First-principles data

At the r2SCAN level, ZnZrHf2N in No. 63 shows an average interband contribution to Im(ε) in the 800–2500 nm range of 21.